{"formula": "amorphous In-Ga oxide (In:Ga = 1:1)", "case": "In atom (bonded to 6 O at 2.06 to 2.43 Å), defect-free, quenched sample 2", "xc": "LAK on r²SCAN geometries", "remark": "such values missed their lab check, which had only other elements; a learned potential made the glass", "¹¹⁵In quadrupole coupling C_Q (eQV_zz/h) [MHz]": -210}
{"formula": "interstitial H in amorphous In-Ga-Zn oxide (In:Ga:Zn = 5:1:3)", "case": "charge -1, with H bonded to Zn at 1.68 Å, In at 1.74 Å, and 2.44 Å from the nearest O", "xc": "DFT-r2SCAN", "remark": "a learned potential made the glass; this method's wavenumbers just missed their lab check", "top harmonic frequency among the H vibrations [1/cm]": 1974, "q_Bader(H) [e]": -0.40}
{"formula": "polar o-ZrO2 co-doped with cation-site Nb (3.12%) and anion-site N (1.56%)", "case": "fully relaxed, one Zr31NbO63N SQS, lowest unconstrained polarization switching pathway found for 32 f.u.", "xc": "DFT-r2SCAN", "remark": "not checked against measurements; its saddle is one of uniform reversal", "transition-state energy for polarization switching, relative to the initial polar state [meV per formula unit]": 37.5}
{"formula": "wurtzite Al0.67Sc0.33N with 8.33% Ga on the cation sublattice", "case": "zero stress, one Al28Sc16Ga4N48 special quasirandom structure (SQS)", "xc": "DFT-PBEsol", "ε⊥(0) relative to c at fixed strain": 10.15, "static k value along c at fixed strain": 14.00}
{"formula": "vacant O site near the boundary between non-crystalline HfO2 and non-crystalline InGaZn4O7", "case": "site in the amorphous InGaZn4O7 film, 4.0 Å off interface 1, bonds to 1 indium and 3 zinc", "xc": "TASK", "remark": "one site in one model; shallow levels aren't counted; a nearby site is lower; a lower state of another sort isn't counted; a lower structure may be missing", "equilibrium charge state for EF = E_VBM of a-InGaZn4O7 [e]": 2, "q(EF = E_CBM), a-InGaZn4O7 [e]": 0.00}
{"formula": "a (001) superlattice of perovskite SrTiO3 and CaZrO3", "case": "1 and 1 cation planes in turn, stress-free", "xc": "DFT-PBEsol", "remark": "not checked against measurements", "relative energy ΔE referenced to 0.5 perovskite SrTiO3 and 0.5 perovskite CaZrO3 [meV per formula unit]": 130.7}
{"formula": "clean Si(001)-(2×1) surface", "case": "band of the symmetric Si-H stretch of SiH2 bonded to C and Ge (one mode per cell) at the reacting site after the step SiH3CH3(g) → SiH2CH3* + H* (at neighbouring atoms of two dimers in one row (bare Ge and bare Ge)), A_cell = 2.4 nm²", "xc": "r²SCAN+rVV10", "remark": "not checked against measurements; this method's intensities are noisy on Si and Ge, and weak ones by twofold or more; the product may have lower forms", "IR intensity per cell from the dynamic dipole normal to the surface [km/mol]": 24}
{"formula": "surface-bound NO on the mixed Al/Ir-terminated (110) plane of IrAl", "case": "lateral cell area: 1.02 nm²", "xc": "optB88-vdW//rev-vdW-DF2", "remark": "not checked against measurements", "E_ads per adsorbate at 1.0 nm⁻² (average, negative = bound) [eV]": -1.91, "E_ads per adsorbate at 3.9 nm⁻² (average, negative = bound) [eV]": -1.79, "E_ads per adsorbate at 5.9 nm⁻² (average, negative = bound) [eV]": -1.72, "E_ads per adsorbate at 7.8 nm⁻² (average, negative = bound) [eV]": -1.68, "E_ads per adsorbate at 9.8 nm⁻² (average, negative = bound) [eV]": -1.50, "E_ads per adsorbate at 11.7 nm⁻² (average, negative = bound) [eV]": -1.41}
{"formula": "a-Si3N4 with 4.3 NH2/nm² and 4.3 NH/nm²", "case": "reaction N-H* + HfCl4 → N-HfCl3* + HCl at a full inhibitor layer of 1,2,4-triazole (bound by triazole + NH2* → C2H2N3* + NH3; 3.4 per nm²), less one molecule per cell,, surface cell area 1.16 nm², p = 10 Pa", "xc": "transition-state theory on rev-vdW-DF2//r²SCAN+rVV10", "remark": "not checked against measurements; an unconfirmed saddle; its edge-sharing tetrahedra may be unusually reactive; one patch of a glass that a learned potential made; the slab has a lower form; with estimated vibrations", "log10 of the forward rate constant from the adsorbed state (s⁻¹) at 250 °C": -9.0}
{"formula": "SiH4 adsorbed on a free monolayer of MoS2, with one top S in 16 missing", "case": "coverage 0.72 per nm², intact", "xc": "RPA+rSE@PBEsol//r²SCAN+rVV10", "remark": "not checked against measurements", "E_ads (negative for stable adsorption) [eV]": -0.18}
{"formula": "gaseous SnCl2(OMe2)", "case": "name: dichloro(dimethyl ether)tin", "xc": "binary-encounter-Bethe (BEB) theory on Hartree-Fock orbitals with an ωB97M-V threshold", "remark": "not checked against measurements", "Maxwellian electron-impact ionization rate coefficient at Te = 2 eV [m³/s]": 4.7e-16, "Maxwellian electron-impact ionization rate coefficient at Te = 3 eV [m³/s]": 3.7e-15, "Maxwellian electron-impact ionization rate coefficient at Te = 5 eV [m³/s]": 2.4e-14, "Maxwellian electron-impact ionization rate coefficient at Te = 10 eV [m³/s]": 1.2e-13}
{"formula": "amorphous Ga-Zn oxide (Ga:Zn = 1:1)", "case": "Ga atom (bonded to 4 O; 3.88 Å from the defect) at interstitial H (charge +1; as a hydroxyl; nearest metals Ga at 2.3 Å, Zn at 2.3 Å, Ga at 2.4 Å, Ga at 2.6 Å and Zn at 2.8 Å)", "xc": "LAK on r²SCAN geometries", "remark": "such values missed their lab check; a learned potential made the glass; the sign means little, as η is near 1", "⁷¹Ga quadrupole coupling constant (C_Q) [MHz]": 7.7}
{"formula": "beta-Ga2O3", "sg": "C2/m", "case": "C on O's site, on the O site with 3 Ga neighbours at a mean 1.87 Å, net spin 1 μB at charge +5 and 0 μB at charge +4", "xc": "HISS", "remark": "it has rearranged away from the named sites; the same atoms are lower as another defect; an unsure charge correction; this method missed its lab check", "charge-state transition level (+5/+4) referenced to the VBM [eV]": 1.23, "charge-state transition level (+5/+4) under the CBM [eV]": 4.16}
{"formula": "a-InGaZnO (In:Ga:Zn = 3:1:1)", "case": "O atom (bonded to 3 In; 3.25 Å from the defect) at interstitial H (charge -1; as H on metal; nearest metals In at 1.8 Å, Ga at 1.8 Å, In at 3.1 Å, Ga at 3.1 Å and In at 3.4 Å)", "xc": "DFT-r2SCAN", "remark": "not checked against measurements; a learned potential made the glass; usually not the lowest form at this charge; without the cell's charged background, about 0.2 eV higher per unit of positive charge; with the core hole its sign may differ", "initial-state contribution to the O 1s binding energy shift from the average over O atoms in the defect-free film [eV]": -0.44, "initial-state oxygen 1s core-electron binding energy minus that of the same atom without the defect [eV]": -0.05}
{"formula": "[Cu(C2H2N3)(H2O)4]+ in water", "case": "square pyramidal, doublet, ligand bound by 1 ring N; ligand, in any protonation state: 1,2,3-triazole", "xc": "B3LYP-D4/C-PCM with 12 explicit outer waters", "average Cu–N(ring) bond length [angstrom]": 1.962, "mean bond length ⟨Cu–Ow⟩ [angstrom]": 2.085, "nHB donated to outer-shell waters": 6, "nHB accepted from outer-shell waters": 3}
{"formula": "O2* dissociation to 2 O* on CO/Rh(111) at a coverage of 6.0 CO/nm²", "case": "lateral cell area: 1.01 nm²", "xc": "harmonic transition-state theory on rev-vdW-DF2", "remark": "this method missed its lab check on clean surfaces' barriers", "log10 k_fwd (s⁻¹) at 200 °C": 11.3, "log10 k_fwd (s⁻¹) at 300 °C": 11.6, "log10 k_fwd (s⁻¹) at 400 °C": 11.8, "log10 of the reverse rate constant in s⁻¹ at 300 °C, per site at unit coverages": -8.3}